Computed values

According to DFT-PBEsol, the (11-20) facet of FeCo3Ni4 (space group R3m) (3.7 Å film) has a calculated E_gap of 0.00 eV.

At the optB88-vdW level, Zr2Pt2GaBi (space group I-42d) shows a calculated largest gap near E_F of 0.949 eV and a calculated electronic gap between occupied and empty levels of 0.949 eV.

According to PET-MAD-S 1.6 (machine-learned potential), the (11-20) surface of Pb2CdSTe2 (space group P-3m1) (8.7 Å film) has a surface energy γ of 0.17 J m⁻².

At the DFT-HSE06 level, the (100) surface of Ag3Sn (space group Imm2) (4.7 Å film) (remark: doubtful: it includes the strain energy of another functional's geometry) shows a surface energy γ of 0.65 J m⁻².

At the rev-vdW-DF2 level, a neutral Sn vacancy (site 1 of 3) in La2Pd3IrSn4 (space group P-4m2) (30-atom cell, from the pure elements) (remark: doubtful: it includes the strain energy of another functional's geometry) shows an E_f of 0.82 eV.

At the MS-B86bl level, N-site As in ZnAlNO (space group Pca2_1) (1 in 8) (remark: doubtful: it includes the strain energy of another functional's geometry) shows an energy of substitution of 3.36 eV.

At the DFT-r2SCAN level, Ti3Ir2NiSi3 (space group P-62m) shows a DOS near E_F (about ±0.4 eV) of 0.653 states/eV per atom, a VRH shear modulus G of 73.31 GPa, a VRH Young's modulus of 196.9 GPa, a c11 of 317.2 GPa, a c12 of 206.3 GPa and a c13 of 145.8 GPa.

At the HISS level, the neutral Al self-interstitial in Y3Ir2NiAl3 (space group P31m) (27-atom cell) shows a DOS near E_F (about ±0.4 eV) of 0.388 states/eV per atom.